First-principles data

crystal  symmetry  case  lab value  functional  remark  calculated smallest direct gap [eV]
HfZrO4  Pc  +2% biaxial strain in the (100) plane  -  HSE06@PBE  -  5.828
ordered AgCl0.5Br0.5  P4/mmm, #123  -  -  HSE06@PBE  doubtful: the step to a band edge, which was taken from another method's bands, may not hold here  1.410
HfGeSi2O8  C2/m, #12  -  -  HSE06@PBE  -  5.204
B2 CsI  -  at a pressure of 4.5 GPa  CsI (Pm-3m) at ambient pressure: band gap = 6.2 eV  HSE06@PBE  -  4.743
thortveitite-type In2Si2O7  -  -  -  GW (G0W0 from PBE)  -  4.693
ordered ZnSe0.5Te0.5  P3m1, #156  -  ZnSe0.5Te0.5 (alloy, F-43m): band gap = 2.12 eV  HSE06@PBE  -  1.198
1T-SnS2  -  uniaxially strained by +0.5% along [1-100]  unstrained SnS2 (CdI2 type, P-3m1): smallest direct gap = 2.88 eV (single crystal, forbidden direct transitions, optical absorption)  PBE+D3(BJ)  -  1.687
ordered Ge0.25Si0.75O2  C2/m, #12  under biaxial strain of -1% in the (100) plane  -  GGA-PBEsol  -  4.051
Mg5CdO6 (magnesium cadmium oxide)  Cmmm, #65  using the Mg5ZnO6 cell parameters  -  BLYP  -  4.220
ordered Hf0.25Zr0.75O2  P2, #3  -  -  r²SCAN  -  4.810
Ge2N2O  Cmc21, #36  under biaxial strain of +2% in the (001) plane  -  HSE03  -  3.509
ordered In0.75Al0.25N  P-43m, #215  using the Ga3AlN4 cell parameters  -  GW (G0W0 from PBE)  -  2.472